Computed values

Crystal & System & Method & Remark & Result \\
\hline
clean Cu(111) & ordered monolayer of the thiol C11H24S (R-SH → RS* + ½ H2, R = undecyl), 3.64 molecules/nm², 1 per cell & rev-vdW-DF2 & this kind of calculation missed its lab check; without the metal adatoms that real thiolates bind; such changes were mostly too negative & work-function modification Δϕ due to the coating -1.02 eV \\
WOCl4(ads) → WOCl3(ads) + Cl(ads) on Si-terminated tetragonal WSi2(112) & - & harmonic transition-state theory on rev-vdW-DF2 & this method missed its lab check on barriers; the barrier may be too low, as DFT didn't follow the whole path; the saddle is mainly another motion than the bond's breaking & base-10 logarithm of the forward reaction rate constant in s⁻¹ at 200 °C 8.6; base-10 logarithm of the forward reaction rate constant in s⁻¹ at 300 °C 9.3; base-10 logarithm of the forward reaction rate constant in s⁻¹ at 400 °C 9.8; log10 of the fraction of gas-phase collisions with the surface that lead to reaction at 300 °C 0.0 \\
amorphous In-Ga oxide (In:Ga = 1:1) & In atom (bonded to 6 O; 2.62 Å from the defect) at interstitial H (charge +1; as a hydroxyl; nearest metals Ga at 2.4 Å, In at 2.6 Å, Ga at 2.9 Å, In at 3.0 Å and In at 3.2 Å) & r2SCAN & such values missed their lab check, which had only other elements; a learned potential made the glass; the sign means little, as η is near 1 & indium-115 quadrupolar coupling C_Q 204 MHz; EFG tensor asymmetry 0.93 \\
alpha-quartz SiO2 & pair made of an O self-interstitial and Sn incorporated on the Si sublattice, charge +1, spin 1/2, about C1 symmetry, nucleus: Si with 4 O at 1.60 to 1.62 Å, 4.33 Å from the atom with the most spin & r2SCAN on HSE06 geometries & the isotropic part lacks core polarization & isotropic hyperfine constant a(²⁹Si) 0.86 MHz; anisotropic ²⁹Si hyperfine constant b (A∥ = a + 2b) -0.17 MHz \\
amorphous Al2O3 with 7.2×10¹⁴ OH/cm² & reaction O-H* + Hf(NMe2)4 → O-Hf(NMe2)3* + HNMe2 (Hf(NMe2)4 = tetrakis(dimethylamido)hafnium) at a full inhibitor layer of (dimethylamino)trimethylsilane (bound by SiMe3(NMe2) + H* → SiC3H9* + C2H7N; 2.7 per nm²), less one molecule per cell,, 1.11 nm² periodic slab, gas held at 10 Pa & transition-state theory on ωB97M-V//r2SCAN+rVV10 & not checked against measurements; one patch of a glass that a learned potential made; the slab has a lower form; with estimated vibrations & log10 of the net turnover frequency in s⁻¹ at 150 °C, neglecting competing reactions 3.7; log10 of the net turnover frequency in s⁻¹ at 250 °C, neglecting competing reactions 1.9; log10 of the net turnover frequency in s⁻¹ at 350 °C, neglecting competing reactions 0.6 \\
initially bare InP(110), after adsorbing 4.1 HF per nm² & removal of one surface atom as InF(g), 1.47 nm² cell & rev-vdW-DF2//r2SCAN+rVV10 & not checked against measurements; a rebuilt layer, which a real surface needn't reach; an upper bound & energy of removal at the most favourable site found, using surface ligands where any are needed 2.38 eV \\
rutile cell of 12 TiO2 formula units with 2 Ti replaced with Ga and 1 O atom removed & lowest arrangement found, stress-free, space group Pmm2, the ideal rutile cell's axes a ≤ b & LDA & the same calculation in PBEsol on the r2SCAN+rVV10 structure missed its lab check & ε∞ along a 6.43; ε∞ along b 6.43; ε∞ (E ∥ c) 7.66 \\
Ru_1 on Mo(110) & - & PBEsol & the same calculation in r2SCAN+rVV10 missed its lab check on metal adatoms & E_ads (vs. isolated atom, negative = bound) -7.210 eV \\